{"formula": "tetragonal ordered Na₀.₅Li₀.₅F", "sg": "I4₁/amd", "xc": "DFT (r2SCAN)", "net spin moment [μ_B/atom]": 0.00}
{"formula": "monoclinic potassium tetrafluoromanganate(III)", "sg": "P2₁/c", "xc": "DFT (PBE)", "maximum local moment m_max [μ_B]": 3.16, "volume magnetization μ0M [T]": 0.48, "energy of the lowest non-ferromagnetic order relative to the ferromagnetic state [meV per magnetic atom]": 0.0, "lab value": "KMnF4 (phase not stated): ordered moment 2.83 μB (for Mn, 1.5 K, neutron powder diffraction)"}